Simulation summary

When Cs2Ta2VO8 (P4bm) is calculated with r2SCAN+U, the largest atomic moment is 0.73 μB, the magnetisation is 0.00 T and the lead of parallel spins over the best other order is -1 meV per magnetic atom.